First-principles data

## ferroelectric orthorhombic HfO2, C_O, 4-fold Hf-coordinated O site, mean distance 2.18 Å, total magnetic moment 0 μB for q = +6 and 1 μB for q = +5, metastable configuration for q = +6
HISS results
remark: it has rearranged away from the named sites; one charge is never the lowest (negative U); an unsure charge correction; a lower structure may be missing; such barriers missed their lab check, and real ones can be far lower
classical hole trapping barrier from configuration-coordinate potential energy curves, defect charge +5 before capture: 0.00 eV
Marcus barrier height for hole trapping at the defect with charge +5: 0.00 eV

## 4H-SiC, Ge_Si-Va_C, on a hexagonal Si lattice site and a quasi-cubic C lattice site, total spin moment 1 μB in the -1 charge state and 0 μB in the -2 charge state
DFT (r2SCAN) results
remark: such barriers missed their lab check, and real ones can be far lower
classical electron trapping barrier from configuration-coordinate potential energy curves, defect charge -1 before capture: 0.07 eV
Marcus activation energy for electron capture by the defect in charge state -1: 0.06 eV
Marcus barrier height for hole trapping at the defect with charge -2: 1.24 eV

## wurtzite AlN [P6_3mc, hexagonal], Au_Al, total spin moment of 2 μB in the 0 charge state and 1 μB in the -1 charge state
HISS results
remark: from an extrapolated curve; such barriers missed their lab check, and real ones can be far lower
classical hole trapping barrier from configuration-coordinate potential energy curves, defect charge -1 before capture: 1.63 eV

## bixbyite In2O3, Te_O, total spin moment of 0 μB in the +2 charge state and 1 μB in the +1 charge state
DFT (r2SCAN) results
remark: one charge is never the lowest (negative U); from an extrapolated curve; such barriers missed their lab check, and real ones can be far lower
classical electron trapping barrier from configuration-coordinate potential energy curves, defect charge +2 before capture: 0.18 eV
Marcus activation energy for electron capture by the defect in charge state +2: 0.18 eV